At the r2SCAN level, an extra S atom in amorphous Ta2N (mean over cells, without zero-point energy) (remark: not checked against measurements; a most stable site has a host atom moved to another place, and a lower one may have been missed; an unconverged hop may be higher; for H in metallic glasses such barriers are mostly above the measured ones; a learned potential made the glass) shows a diffusion barrier of 3.90 eV.

At the RPBE on rescaled r2SCAN geometries level, a single O atom inserted into amorphous Ta₅₀N₃₂O₁₈ (in one cell, at the highest saddle of the easiest endless path, with nearby atoms Ta 1.93, Ta 1.97, Ta 2.30, Ta 2.41 Å away, without zero-point energy) (remark: not checked against measurements; the glass itself settled at a site, which makes this unsure; a most stable site has a host atom moved to another place, and a lower one may have been missed; the chain of hops may not join up in DFT; exchange with the host's own atoms wasn't searched, and may be easier; for H in metallic glasses such barriers are mostly above the measured ones; a learned potential made the glass) shows a diffusion barrier of 1.72 eV.